Pd5ZnAs (P4/mmm)
functional: PBEsol
energy of formation: -0.41 eV per atom

GaCsNH (P3m1)
functional: r²SCAN
hole mass (harmonic mean over directions): 0.610 m_e